Calculated properties

dissociation of adsorbed N$_{2}$O into adsorbed NO and N on Ru(0001) with 1.3 preadsorbed ethylbenzene molecules per nm², 1.59 nm² cell, PhEt: ethylbenzene / harmonic transition-state theory on r²SCAN+rVV10//rev-vdW-DF2 (remark: the same calculation in rev-vdW-DF2 missed its lab check on clean surfaces' barriers) / lg(k$_{fwd}$/s⁻¹) at 200 °C: 11.5 / lg(k$_{fwd}$/s⁻¹) at 300 °C: 11.7 / lg(k$_{fwd}$/s⁻¹) at 400 °C: 11.9 / log10 of the site-normalized backward rate constant in s⁻¹ at unit coverages, 300 °C: -7.8 / decadic logarithm of the reactive sticking coefficient at 300 °C in the absence of blocking by the layer: 0.0
the reaction cyclo[C(CHCH2)CHCHCHCHCH]* → cyclo[C(CHCH)CHCHCHCHCH]* + H* on Mo(111) / harmonic transition-state theory on RPBE//rev-vdW-DF2 / lg(k$_{fwd}$/s⁻¹) at 200 °C: 4.8 / lg(k$_{fwd}$/s⁻¹) at 300 °C: 6.1 / lg(k$_{fwd}$/s⁻¹) at 400 °C: 7.1 / log10 of the site-normalized backward rate constant in s⁻¹ at unit coverages, 300 °C: 5.9 / base-10 logarithm of the reactive sticking coefficient at 300 °C: -2.4
*SiH$_{3}$SiH$_{2}$SiH$_{2}$ → *SiH$_{2}$SiH$_{2}$ + *SiH$_{3}$ on the Si-terminated (112) facet of tetragonal-phase MoSi$_{2}$ / harmonic transition-state theory on rev-vdW-DF2 (remark: this method missed its lab check on barriers) / lg(k$_{fwd}$/s⁻¹) at 200 °C: 3.9 / lg(k$_{fwd}$/s⁻¹) at 300 °C: 5.3 / lg(k$_{fwd}$/s⁻¹) at 400 °C: 6.3 / log10 of the site-normalized backward rate constant in s⁻¹ at unit coverages, 300 °C: -2.0
CF* → C* + F* on W(110) / harmonic transition-state theory on r²SCAN+rVV10//rev-vdW-DF2 (remark: the same calculation in rev-vdW-DF2 missed its lab check on barriers) / lg(k$_{fwd}$/s⁻¹) at 200 °C: 4.8 / lg(k$_{fwd}$/s⁻¹) at 300 °C: 6.2 / lg(k$_{fwd}$/s⁻¹) at 400 °C: 7.2 / log10 of the site-normalized backward rate constant in s⁻¹ at unit coverages, 300 °C: -7.0
decomposition of surface-bound COH to OH* and a carbon adatom on Si-terminated C54 TiSi$_{2}$ (111) / harmonic transition-state theory on optB88-vdW//rev-vdW-DF2 (remark: the same calculation in rev-vdW-DF2 missed its lab check on barriers) / lg(k$_{fwd}$/s⁻¹) at 200 °C: 10.5 / lg(k$_{fwd}$/s⁻¹) at 300 °C: 10.8 / lg(k$_{fwd}$/s⁻¹) at 400 °C: 11.1
AlCl3(ad) → AlCl2(ad) + Cl(ad) on Al/Ni-terminated NiAl(110) precovered with 12.8 × 10¹⁴ Al atoms/cm², in-plane cell area 0.94 nm² / harmonic transition-state theory on RPBE//rev-vdW-DF2 (remark: the barrier may be too high, as the path starts above the reactants' lowest state; the surface itself rearranges; may be too fast, as any rise to the separated fragments isn't counted) / lg(k$_{fwd}$/s⁻¹) at 200 °C: 7.0 / lg(k$_{fwd}$/s⁻¹) at 300 °C: 8.1 / lg(k$_{fwd}$/s⁻¹) at 400 °C: 8.8 / base-10 logarithm of the reactive sticking coefficient at 300 °C: -0.6
bond scission in RhCl(PF3)2* to give RhCl(PF3)* and PF3* on Rh(111) with a pre-existing NH adlayer of density 3.8 nm⁻², in-plane cell area 1.57 nm² / harmonic transition-state theory on RPBE//rev-vdW-DF2 (remark: it may split as it lands; may be too fast, as any rise to the separated fragments isn't counted) / lg(k$_{fwd}$/s⁻¹) at 200 °C: 9.1 / lg(k$_{fwd}$/s⁻¹) at 300 °C: 9.8 / lg(k$_{fwd}$/s⁻¹) at 400 °C: 10.2
surface reaction HCOOH_ads → COOH_ads + H_ads on Ir(111) with 11.6 × 10¹⁴ cm⁻² of preadsorbed F, A = 1.03 nm² / harmonic transition-state theory on r²SCAN+rVV10//rev-vdW-DF2 (remark: the same calculation in rev-vdW-DF2 missed its lab check on clean surfaces' barriers) / lg(k$_{fwd}$/s⁻¹) at 200 °C: 4.3 / lg(k$_{fwd}$/s⁻¹) at 300 °C: 5.7 / lg(k$_{fwd}$/s⁻¹) at 400 °C: 6.7 / log10 of the site-normalized backward rate constant in s⁻¹ at unit coverages, 300 °C: 2.6